First-principles data

Compound & Space group & System & Functional & Remark & Result & experimental value \\
\hline
HZO (HfZrO$_{4}$) & Pc, #7 & Al$_\text{Hf}$-Ti$_\text{Hf}$ complex, polar orthorhombic phase, Hf and Zr in alternate (001) planes, charge -2, spin 1/2, about C1 symmetry, nucleus: Hf with 7 O at 2.01 to 2.32 Å, 3.77 Å from the atom with the most spin & PBEsol on HSE06 geometries & hardly checked against measurements for such a metal; the isotropic part lacks core polarization & isotropic component of the ¹⁷⁷Hf hyperfine tensor 1.13 MHz; ¹⁷⁷Hf anisotropic hyperfine parameter b (A∥ = a + 2b) 0.29 MHz & - \\
HCOOH* → CHOH* + O* on Cp-precovered Rh(111) (1.9 Cp/nm²) & - & surface cell area 1.57 nm² & harmonic transition-state theory on r²SCAN+rVV10//rev-vdW-DF2 & the same calculation in rev-vdW-DF2 missed its lab check on clean surfaces' barriers; the slab's lower magnetic state isn't used & log10(k$_{rev}$/s⁻¹) at 300 °C, per site at unit coverages 5.2 & - \\
tungsten (W) & Im-3m, #229 & (411) slab, unreconstructed (211) vicinal & DFT-PBEsol & not checked against measurements & surface energy 4.1 J m⁻² & W (Im-3m): mean surface energy = 2.9 J/m² (crystal-vapor) \\
silicon-I & - & Re$_\text{i}$ center, charge 0, spin 1/2, about D2 symmetry, nucleus: Si with 4 Si at 2.35 to 2.39 Å and 1 Re at 2.72 Å, 2.72 Å from the atom with the most spin, mean of 2 alike, the lower in axial coupling's size of 2 such & PBEsol on HSE06 geometries & not a gapped ground state in this method; rough, as it's sensitive to the k-mesh; the isotropic part lacks core polarization & isotropic hyperfine constant a(²⁹Si) 3.53 MHz; ²⁹Si anisotropic hyperfine parameter b (with A∥ = a + 2b) -0.13 MHz & - \\
rutile SnO2 & P42/mnm & Y on Sn's site, charge +1, spin 1, about C2v symmetry, nucleus: Sn with 6 O at 2.04 to 2.08 Å, 4.76 Å from the atom with the most spin, mean of 4 alike & DD-PBE0 on HSE06 geometries & the isotropic part lacks core polarization & ¹¹⁹Sn isotropic hyperfine parameter 9.34 MHz; anisotropic part (A∥ − a)/2 of the ¹¹⁹Sn hyperfine interaction -0.51 MHz & - \\
Zr/1T-ZrS$_{2}$ monolayer with one upper-face S monovacancy (one Zr atom, no substrate) & - & at its energetically most favourable site & r²SCAN+rVV10 & - & z − z$_{mid}$, with z$_{mid}$ the mid-plane of the sheet 2.49 Å; q$_{Bader}$(Zr) 1.41 e; Hirshfeld-partitioned spin magnetization on Zr 0.00 μ_B; M$_{tot}$ 0.0 μ_B; minimum Zr–S distance 2.42 Å; shortest Zr–Zr interatomic distance 3.07 Å & - \\
HfO$_{2}$(001) (monoclinic, clean surface) & - & B atom (bonded to 3 Cl, and to O of the surface) of intact adsorbed BCl3, surface coverage 0.95 nm⁻² & HSE06 ΔSCF on r²SCAN+rVV10 geometries & not checked against measurements; the surface is metastable, as it has a lower form; at best metastable, as a reacted form is lower; a bond of the surface opens & shift in B 1s core ionisation energy relative to boron attached to 3 Cl in BCl$_{3}$ gas -1.32 eV & - \\
otherwise clean GaP(110) & - & reaction Al(CH3)2* → AlCH3* + CH3* (decomposition of an adsorbed fragment; the group's CH3 moves to a surface Ga atom that is bonded to its site, and its Al atom bonds to a surface P atom that is two bonds from its site) at two bonded surface atoms (Ga-CH3 and P-Al(CH3)2), 1.25 nm² cell & RPBE//r²SCAN+rVV10 & not checked against measurements; the initial surface has a lower form; the surface rearranged as it relaxed & E$_{rxn}$ 0.04 eV & - \\
zinc-blende SiGe & F-43m & Pd on Si's site, an ordered alloy, charge -1, spin 1/2, about C1 symmetry, nucleus: Ge with 3 Si at 2.36 to 2.40 Å and 1 Pd at 2.39 Å, 2.39 Å from the atom with the most spin & DFT-HSE06 & not the lowest state that a search found; the ground state is unsure; sensitive to the k-mesh; rough, as it's sensitive to the k-mesh; the isotropic part lacks core polarization & ⁷³Ge hyperfine principal value A$_{1}$ (ordered by increasing magnitude) -23.9 MHz; germanium-73 hyperfine tensor eigenvalue with the middle absolute value -24.4 MHz; ⁷³Ge principal hyperfine coupling constant (largest in magnitude) -37.7 MHz & - \\
h-boron nitride & - & Be$_\text{B}$ center, at the measured lattice, charge 0, spin 1/2, about C2v symmetry, nucleus: B with 3 N at 1.44 to 1.45 Å, 1.44 Å from the atom with the most spin, mean of 2 alike & DFT-HSE06 & in a test radical the isotropic part was over 25% off the all-electron value & a$_{iso}$(¹¹B) -15.9 MHz; b(¹¹B) (A∥ = a + 2b) 2.51 MHz & - \\
amorphous In-Ga-Zn oxide (In:Ga:Zn = 3:2:1) & - & O atom (bonded to 2 In and 1 Ga; 2.91 Å from the defect) at interstitial H (charge -1; as H on metal; nearest metals Ga at 1.6 Å, In at 2.3 Å, Zn at 2.7 Å, In at 2.8 Å and In at 3.3 Å) & DFT-r2SCAN & not checked against measurements; a learned potential made the glass; usually not the lowest form at this charge; without the cell's charged background, about 0.2 eV higher per unit of positive charge; with the core hole its sign may differ & initial-state chemical shift of the O 1s binding energy from its mean in the defect-free film -0.09 eV; defect-induced initial-state shift in the O 1s binding energy of the same atom -0.17 eV & - \\
reaction Ti(CH3)Cp2* → Ti(CH3)(Cp)* + (Cp)* on Si-terminated TiSi(210) (axes b < c < a) & - & - & optB88-vdW//rev-vdW-DF2 & this method puts whole depositions too far uphill & energy change of the surface reaction, each species adsorbed on its own -0.80 eV & - \\
uncovered (-111) face of ZrO$_{2}$ in the monoclinic phase & - & recoil ejection of Zr from the surface, Zr bonded to 6 O atoms of the slab and 0.90 Å lower than the highest atom, initial velocity along the outward normal, 1.33 nm² supercell, T = 0 K & HSE06 on r²SCAN geometries & not checked against measurements; the free atom's calculated spin isn't the real one's & rigid dissociation energy for loss of neutral Zr (no atoms relaxed) 23.94 eV & - \\
Ru(acac)2(CO)2 adsorbed on Ru(0001) precovered with 5.0 CH3 per nm² & - & 1.59 nm² cell, acac: acetylacetonate & optB88-vdW//rev-vdW-DF2 & the same calculation in rev-vdW-DF2 missed its lab check on clean surfaces & surface binding energy of the adsorbate, E$_{b}$ (negative if bound) -1.93 eV; change in adsorption energy relative to the clean surface (positive = weaker binding) 0.83 eV & - \\
N_Si + H near the SiO$_{2}$/Si(001) interface (model 3) & - & 0.8 Å into the a-SiO$_{2}$ from interface 1 & HISS & one site in one model; one charge is only metastable; the same calculation in HSE06 missed its lab check & ε(0/-1) − E$_{VBM}$, Si 1.63 eV & - \\
β-Si3N4(0001) with 6.0 OH and 6.0 NH per nm² & - & etch step (*N)2Si(OH)2 + H2O(g) + H2O(g) → (*N)Si(OH)3 + *NH + H2O(g) (H2O breaking the Si-N back bond, with a second H2O as the proton's relay; once the site has reacted with 1 H2O; the site also has a dative bond to *NH2), 1.50 nm² cell & r²SCAN+rVV10 & includes the relief of any strain from the step before; the surface is metastable, as it has a lower form & vibrational zero-point energy of the separated products relative to that of the separated reactants 0.12 eV & - \\